Calculated properties

| Compound | Space group | Theory | Result |
|---|---|---|---|
| C18H15FO | Pc | r2SCAN+rVV10 | per-atom electron population of the occupied F(2p) states 5.3; barycentre of the filled part of the F 2p band referenced to the valence band edge E_v -4.80 eV |
| Sn4V | Im-3m | r2SCAN meta-GGA | per-atom electron population of the occupied V(3d) states 4.1; occupied V 3d band centre relative to E_F -2.09 eV; per-atom electron population of the occupied Sn(5s) states 1.5; occupied Sn 5s band centre relative to E_F -7.73 eV; per-atom electron population of the occupied Sn(5p) states 2.6; occupied Sn 5p band centre relative to E_F -3.41 eV |
| C2GaPTi4 | P-6m2 | r2SCAN meta-GGA | per-atom electron population of the occupied C(2p) states 3.4; occupied C 2p band centre relative to E_F -3.31 eV; per-atom electron population of the occupied P(3p) states 3.8; occupied P 3p band centre relative to E_F -3.39 eV |
| C11H12Cl4CuN2 | C2/c | r2SCAN+rVV10 | per-atom electron population of the occupied C(2p) states 2.7; barycentre of the filled part of the C 2p band referenced to the valence band edge E_v -5.52 eV; per-atom electron population of the occupied Cl(3p) states 5.6; barycentre of the filled part of the Cl 3p band referenced to the valence band edge E_v -1.52 eV |
| anglesite (O4PbS) | Pnma | r2SCAN meta-GGA | per-atom electron population of the occupied Pb(6s) states 2.0; barycentre of the filled part of the Pb 6s band referenced to the valence band edge E_v -4.92 eV; per-atom electron population of the occupied Pb(6p) states 0.8; barycentre of the filled part of the Pb 6p band referenced to the valence band edge E_v -4.29 eV; per-atom electron population of the occupied S(3p) states 1.2; barycentre of the filled part of the S 3p band referenced to the valence band edge E_v -6.15 eV |
| BCuInIr2 | P4/mmm | r2SCAN meta-GGA | per-atom electron population of the occupied Ir(5d) states 8.0; occupied Ir 5d band centre relative to E_F -3.31 eV; per-atom electron population of the occupied Cu(3d) states 9.7; occupied Cu 3d band centre relative to E_F -3.45 eV; per-atom electron population of the occupied In(5s) states 1.1; occupied In 5s band centre relative to E_F -7.21 eV |
| I10IrLa6 | P-1 | r2SCAN+rVV10 | per-atom electron population of the occupied I(5p) states 5.3; barycentre of the filled part of the I 5p band referenced to the valence band edge E_v -4.18 eV |
| La2ZrNi9 | R-3m | r2SCAN meta-GGA | per-atom electron population of the occupied La(5d) states 2.7; occupied La 5d band centre relative to E_F -2.77 eV; per-atom electron population of the occupied La(4f) states 0.3; occupied La 4f band centre relative to E_F -1.85 eV; per-atom electron population of the occupied Zr(4d) states 2.9; occupied Zr 4d band centre relative to E_F -2.67 eV |
| In3Mg3NiPt2 | P-62m | r2SCAN meta-GGA | per-atom electron population of the occupied Ni(3d) states 9.0; occupied Ni 3d band centre relative to E_F -1.76 eV; per-atom electron population of the occupied Pt(5d) states 9.3; occupied Pt 5d band centre relative to E_F -3.17 eV; per-atom electron population of the occupied In(5s) states 1.3; occupied In 5s band centre relative to E_F -5.90 eV |
| F6TiU | Immm | r2SCAN+U | per-atom electron population of the occupied F(2p) states 5.5; barycentre of the filled part of the F 2p band referenced to the valence band edge E_v -6.87 eV |
| BaLiMnS3 | P21/m | r2SCAN meta-GGA | per-atom electron population of the occupied Ba(5p) states 6.0; barycentre of the filled part of the Ba 5p band referenced to the valence band edge E_v -12.83 eV; per-atom electron population of the occupied Mn(3d) states 5.3; barycentre of the filled part of the Mn 3d band referenced to the valence band edge E_v -2.90 eV; per-atom electron population of the occupied S(3p) states 5.1; barycentre of the filled part of the S 3p band referenced to the valence band edge E_v -2.43 eV |
| olivine GeMn2O4 | - | r2SCAN+U | per-atom electron population of the occupied O(2p) states 5.1; barycentre of the filled part of the O 2p band referenced to the valence band edge E_v -3.96 eV |